DFT results

Task: estimate the r2SCAN shifted to the HSE06 gap result for PbPdIO6 [C2].
Answer: n(0) 2.32, ε_inf 5.38, n at 589 nm 2.71, zero-frequency electronic birefringence Δn(0) 0.199, birefringence at a wavelength of 589 nm 0.458 and photon energy at which the direct absorption coefficient reaches 1 μm⁻¹ 2.17 eV

Q: What does r2SCAN shifted to the HSE06 gap+SOC give for V₂BiAcO₈ [I4̄m2]?
A: The n(0) is 2.13, the ε_inf is 4.55, the n at 589 nm is 2.20, the zero-frequency electronic birefringence Δn(0) is 0.208, the birefringence at a wavelength of 589 nm is 0.233 and the Abbe coefficient is 21.

Task: estimate the r2SCAN+rVV10 shifted to the HSE06 gap result for TmSCl [Pmmn].
Answer: n(0) 2.08, ε_inf 4.34, n at 589 nm 2.16, zero-frequency electronic birefringence Δn(0) 0.170, birefringence at a wavelength of 589 nm 0.212 and Abbe coefficient 20

Q: What does r2SCAN+rVV10 shifted to the HSE06 gap give for C₅H₁₁N [P2₁/c]?
A: The n(0) is 1.59, the ε_inf is 2.54, the n at 589 nm is 1.61, the zero-frequency electronic birefringence Δn(0) is 0.016, the birefringence at a wavelength of 589 nm is 0.017 and the Abbe coefficient is 63.

Q: What does r2SCAN+rVV10 shifted to the HSE06 gap give for Ag₄Ba₄Si₂Te₉ [Pbam]?
A: The n(0) is 2.94, the ε_inf is 8.62, the n at 589 nm is 3.54, the zero-frequency electronic birefringence Δn(0) is 0.090, the birefringence at a wavelength of 589 nm is 0.149 and the photon energy at which the direct absorption coefficient reaches 1 μm⁻¹ is 1.63 eV.

Task: estimate the r2SCAN+rVV10 shifted to the HSE06 gap result for CaSb₂F₁₂ [C2].
Answer: n(0) 1.45, ε_inf 2.10, n at 589 nm 1.46, zero-frequency electronic birefringence Δn(0) 0.004, birefringence at a wavelength of 589 nm 0.005 and Abbe coefficient 84

Q: What does r2SCAN+U shifted to the HSE06 gap give for CsNiNbO2F4 [C2]?
A: The n(0) is 1.71, the ε_inf is 2.94, the n at 589 nm is 1.74, the zero-frequency electronic birefringence Δn(0) is 0.141, the birefringence at a wavelength of 589 nm is 0.162 and the Abbe coefficient is 33.

Task: estimate the r2SCAN+rVV10 shifted to the HSE06 gap result for SnBr₂ [P6₃/m].
Answer: n(0) 2.35, ε_inf 5.50, n at 589 nm 2.49, zero-frequency electronic birefringence Δn(0) 0.107, birefringence at a wavelength of 589 nm 0.126 and Abbe coefficient 12